gas-phase dissociative ionization e⁻ + Mo(O)Me → MoMe⁺ + O + 2 e⁻; r2SCAN-D4//ωB97X-D3(BJ) (remark: not checked against measurements); thermodynamic threshold energy at 0 K 13.64 eV
electron-impact cracking of RuH2(CO)2 gas to RuH(CO)2⁺ + H + 2e⁻; CCSD(T)//ωB97X-D3(BJ) (remark: not checked against measurements); thermodynamic threshold energy at 0 K 10.35 eV
the gas-phase dissociative ionization e⁻ + GeH2(OH) → GeH(OH)⁺ + H + 2 e⁻; B2GP-PLYP-D3(BJ)//ωB97X-D3(BJ) (remark: not checked against measurements); thermodynamic threshold energy at 0 K 10.72 eV
the gas-phase dissociative ionization e⁻ + Hacac → acac + H⁺ + 2 e⁻, parent molecule: acetylacetone (enol), acac: the neutral radical of the acetylacetonato ligand; r2SCAN-D4//ωB97X-D3(BJ); thermodynamic threshold energy at 0 K 17.58 eV